{"formula": "Zr2Pd9Ga", "sg": "P4/mmm", "xc": "r²SCAN", "n(Ga 4p) per atom summed over filled states": 1.9, "band center ε_4p − E_F of occupied Ga states [eV]": -3.92}
{"formula": "SrPt2CuAl", "sg": "I-4m2", "xc": "r²SCAN", "n(Pt 5d) per atom summed over filled states": 9.3, "band center ε_5d − E_F of occupied Pt states [eV]": -3.40, "n(Cu 3d) per atom summed over filled states": 9.8, "band center ε_3d − E_F of occupied Cu states [eV]": -2.55, "n(Al 3p) per atom summed over filled states": 2.2, "band center ε_3p − E_F of occupied Al states [eV]": -3.77}
{"formula": "Ni6RhZn", "sg": "P4/mmm", "xc": "r²SCAN", "n(Ni 3d) per atom summed over filled states": 8.8, "band center ε_3d − E_F of occupied Ni states [eV]": -2.19, "n(Rh 4d) per atom summed over filled states": 8.4, "band center ε_4d − E_F of occupied Rh states [eV]": -3.31, "n(Zn 3d) per atom summed over filled states": 10, "band center ε_3d − E_F of occupied Zn states [eV]": -7.43}
{"formula": "Hf6CoBi2", "sg": "P-62m", "xc": "r²SCAN", "n(Bi 6p) per atom summed over filled states": 3.6, "band center ε_6p − E_F of occupied Bi states [eV]": -3.87}
{"formula": "C11H15N3O3", "sg": "P-1", "xc": "r2SCAN+rVV10", "n(C 2p) per atom summed over filled states": 2.6, "VBM-referenced center of mass of the occupied C 2p partial DOS [eV]": -5.46, "n(H 1s) per atom summed over filled states": 0.6, "VBM-referenced center of mass of the occupied H 1s partial DOS [eV]": -5.67, "n(O 2p) per atom summed over filled states": 4.6, "VBM-referenced center of mass of the occupied O 2p partial DOS [eV]": -4.09}
{"formula": "La6Ru2IrAu", "sg": "R3", "xc": "r²SCAN", "n(Ir 5d) per atom summed over filled states": 8.0, "band center ε_5d − E_F of occupied Ir states [eV]": -2.79, "n(Au 5d) per atom summed over filled states": 9.5, "band center ε_5d − E_F of occupied Au states [eV]": -5.24}
{"formula": "Y6Si2BiSe3", "sg": "C2/m", "xc": "r2SCAN+rVV10", "n(Bi 6p) per atom summed over filled states": 3.8, "band center ε_6p − E_F of occupied Bi states [eV]": -2.56, "n(Se 4p) per atom summed over filled states": 4.7, "band center ε_4p − E_F of occupied Se states [eV]": -4.48}
{"formula": "RbCdScS3", "sg": "P21/m", "xc": "r2SCAN+rVV10", "n(Rb 4p) per atom summed over filled states": 6.0, "VBM-referenced center of mass of the occupied Rb 4p partial DOS [eV]": -10.19, "n(Cd 4d) per atom summed over filled states": 10, "VBM-referenced center of mass of the occupied Cd 4d partial DOS [eV]": -7.97, "n(Sc 3d) per atom summed over filled states": 1.6, "n(S 3p) per atom summed over filled states": 5.0}
{"formula": "SrMgBi2", "sg": "P4/nmm", "xc": "r2SCAN+rVV10", "n(Bi 6s) per atom summed over filled states": 1.8, "band center ε_6s − E_F of occupied Bi states [eV]": -10.82, "n(Bi 6p) per atom summed over filled states": 4.3, "band center ε_6p − E_F of occupied Bi states [eV]": -2.30}
{"formula": "Ca2Co5B4", "sg": "Fmmm", "xc": "r²SCAN", "n(Co 3d) per atom summed over filled states": 7.9, "band center ε_3d − E_F of occupied Co states [eV]": -1.87, "n(B 2p) per atom summed over filled states": 2.7, "band center ε_2p − E_F of occupied B states [eV]": -3.46}
{"formula": "Sr4SbI5", "sg": "C2/m", "xc": "r2SCAN+rVV10", "n(Sb 5s) per atom summed over filled states": 1.8, "VBM-referenced center of mass of the occupied Sb 5s partial DOS [eV]": -7.69, "n(Sb 5p) per atom summed over filled states": 5.1, "VBM-referenced center of mass of the occupied Sb 5p partial DOS [eV]": -0.70, "n(I 5p) per atom summed over filled states": 5.7, "VBM-referenced center of mass of the occupied I 5p partial DOS [eV]": -3.12}
{"formula": "C2H6N2O", "sg": "P2_1/c", "xc": "r2SCAN+rVV10", "n(N 2p) per atom summed over filled states": 3.9, "VBM-referenced center of mass of the occupied N 2p partial DOS [eV]": -4.68}
{"formula": "Zr2PtAu3", "sg": "P4mm", "xc": "r²SCAN", "n(Zr 4d) per atom summed over filled states": 3.1, "band center ε_4d − E_F of occupied Zr states [eV]": -3.12, "n(Pt 5d) per atom summed over filled states": 9.0, "band center ε_5d − E_F of occupied Pt states [eV]": -3.49, "n(Au 5d) per atom summed over filled states": 9.5, "band center ε_5d − E_F of occupied Au states [eV]": -5.38}
{"formula": "K3AgCo2Cl8", "sg": "P-3m1", "xc": "r2SCAN+U+rVV10", "n(Cl 3p) per atom summed over filled states": 5.7, "VBM-referenced center of mass of the occupied Cl 3p partial DOS [eV]": -2.36}
{"formula": "Zr10MoBi5", "sg": "I422", "xc": "r²SCAN", "n(Bi 6p) per atom summed over filled states": 3.6, "band center ε_6p − E_F of occupied Bi states [eV]": -3.60}
{"formula": "Zr6NiRu5", "sg": "Immm", "xc": "r²SCAN", "n(Zr 4d) per atom summed over filled states": 2.9, "band center ε_4d − E_F of occupied Zr states [eV]": -2.88, "n(Ni 3d) per atom summed over filled states": 8.8, "band center ε_3d − E_F of occupied Ni states [eV]": -2.58, "n(Ru 4d) per atom summed over filled states": 7.4, "band center ε_4d − E_F of occupied Ru states [eV]": -2.81}
{"formula": "CsNpF6", "sg": "R-3", "xc": "r2SCAN+U", "n(F 2p) per atom summed over filled states": 5.4, "VBM-referenced center of mass of the occupied F 2p partial DOS [eV]": -3.27}
{"formula": "SrFeGaP", "sg": "P4/nmm", "xc": "r²SCAN", "n(Fe 3d) per atom summed over filled states": 6.8, "band center ε_3d − E_F of occupied Fe states [eV]": -2.89, "n(Ga 4s) per atom summed over filled states": 1.3, "band center ε_4s − E_F of occupied Ga states [eV]": -5.81, "n(Ga 4p) per atom summed over filled states": 2.2, "band center ε_4p − E_F of occupied Ga states [eV]": -2.61}
{"formula": "CaLa3Y2Te6", "sg": "C2/m", "xc": "r2SCAN+rVV10", "n(La 5d) per atom summed over filled states": 2.3, "n(La 4f) per atom summed over filled states": 0.2, "band center ε_4f − E_F of occupied La states [eV]": -2.06, "n(Y 4d) per atom summed over filled states": 2.2, "n(Te 5s) per atom summed over filled states": 1.6, "band center ε_5s − E_F of occupied Te states [eV]": -12.49}
{"formula": "Sr2ZnSbO6", "sg": "R-3", "xc": "r²SCAN", "n(O 2p) per atom summed over filled states": 5.2, "band center ε_2p − E_F of occupied O states [eV]": -1.85}
{"formula": "TlHgO(PO4)", "sg": "C2/c", "xc": "r²SCAN", "n(Tl 6s) per atom summed over filled states": 0.7, "VBM-referenced center of mass of the occupied Tl 6s partial DOS [eV]": -5.79, "n(Tl 6p) per atom summed over filled states": 0.7, "VBM-referenced center of mass of the occupied Tl 6p partial DOS [eV]": -4.28, "n(Hg 5d) per atom summed over filled states": 9.8, "VBM-referenced center of mass of the occupied Hg 5d partial DOS [eV]": -5.00}
{"formula": "Ti3Co2Ir", "sg": "P4/mmm", "xc": "r²SCAN", "n(Ti 3d) per atom summed over filled states": 2.9, "band center ε_3d − E_F of occupied Ti states [eV]": -2.58, "n(Co 3d) per atom summed over filled states": 7.7, "band center ε_3d − E_F of occupied Co states [eV]": -2.77, "n(Ir 5d) per atom summed over filled states": 8.0, "band center ε_5d − E_F of occupied Ir states [eV]": -4.08}
{"formula": "TiTa2Nb2B6", "sg": "Cmmm", "xc": "r²SCAN", "n(Ti 3d) per atom summed over filled states": 2.8, "band center ε_3d − E_F of occupied Ti states [eV]": -3.18, "n(Ta 5d) per atom summed over filled states": 3.9, "band center ε_5d − E_F of occupied Ta states [eV]": -3.40, "n(Nb 4d) per atom summed over filled states": 4.1, "band center ε_4d − E_F of occupied Nb states [eV]": -3.23}
{"formula": "Mg7Al", "sg": "P-6m2", "xc": "r²SCAN", "n(Al 3p) per atom summed over filled states": 3.5, "band center ε_3p − E_F of occupied Al states [eV]": -2.68}
{"formula": "(NS2)(AsF6) (dithionitronium hexafluoroarsenate)", "sg": "C2/m", "xc": "r2SCAN+rVV10", "n(As 4s) per atom summed over filled states": 0.6, "VBM-referenced center of mass of the occupied As 4s partial DOS [eV]": -9.85, "n(As 4p) per atom summed over filled states": 0.9, "VBM-referenced center of mass of the occupied As 4p partial DOS [eV]": -6.08, "n(N 2p) per atom summed over filled states": 2.9, "VBM-referenced center of mass of the occupied N 2p partial DOS [eV]": -5.25}
{"formula": "Fr2PtSb", "sg": "Amm2", "xc": "r2SCAN+rVV10", "n(Pt 5d) per atom summed over filled states": 9.3, "band center ε_5d − E_F of occupied Pt states [eV]": -2.37, "n(Sb 5s) per atom summed over filled states": 1.7, "band center ε_5s − E_F of occupied Sb states [eV]": -9.06, "n(Sb 5p) per atom summed over filled states": 4.0, "band center ε_5p − E_F of occupied Sb states [eV]": -2.04}
{"formula": "C16H12O5S", "sg": "P-1", "xc": "r2SCAN+rVV10", "n(C 2p) per atom summed over filled states": 2.7, "VBM-referenced center of mass of the occupied C 2p partial DOS [eV]": -5.63, "n(H 1s) per atom summed over filled states": 0.7, "VBM-referenced center of mass of the occupied H 1s partial DOS [eV]": -6.32, "n(O 2p) per atom summed over filled states": 4.4, "VBM-referenced center of mass of the occupied O 2p partial DOS [eV]": -5.05}
{"formula": "Cu2NiO4", "sg": "C2/c", "xc": "r2SCAN+U", "n(Cu 3d) per atom summed over filled states": 9.1, "VBM-referenced center of mass of the occupied Cu 3d partial DOS [eV]": -4.51, "n(Ni 3d) per atom summed over filled states": 8.1, "VBM-referenced center of mass of the occupied Ni 3d partial DOS [eV]": -2.91, "n(O 2p) per atom summed over filled states": 5.0, "VBM-referenced center of mass of the occupied O 2p partial DOS [eV]": -3.29}
{"formula": "C9H18ClNO2", "sg": "P2_1", "xc": "r2SCAN+rVV10", "n(C 2p) per atom summed over filled states": 2.9, "VBM-referenced center of mass of the occupied C 2p partial DOS [eV]": -4.14, "n(H 1s) per atom summed over filled states": 0.7, "VBM-referenced center of mass of the occupied H 1s partial DOS [eV]": -4.83, "n(O 2p) per atom summed over filled states": 4.5, "VBM-referenced center of mass of the occupied O 2p partial DOS [eV]": -3.25}
{"formula": "UOs4P12", "sg": "Im-3", "xc": "r²SCAN", "n(U 6d) per atom summed over filled states": 2.5, "n(U 5f) per atom summed over filled states": 3.1, "band center ε_5f − E_F of occupied U states [eV]": -0.94, "n(Os 5d) per atom summed over filled states": 7.1, "band center ε_5d − E_F of occupied Os states [eV]": -3.00, "n(P 3p) per atom summed over filled states": 3.4}
{"formula": "Ti3Pd2Al", "sg": "Cmmm", "xc": "r²SCAN", "n(Ti 3d) per atom summed over filled states": 2.9, "band center ε_3d − E_F of occupied Ti states [eV]": -1.68, "n(Pd 4d) per atom summed over filled states": 9.2, "band center ε_4d − E_F of occupied Pd states [eV]": -3.82, "n(Al 3p) per atom summed over filled states": 2.5, "band center ε_3p − E_F of occupied Al states [eV]": -2.98}
{"formula": "CsRbAgP", "sg": "Ama2", "xc": "r2SCAN+rVV10", "n(P 3p) per atom summed over filled states": 4.6, "VBM-referenced center of mass of the occupied P 3p partial DOS [eV]": -1.14}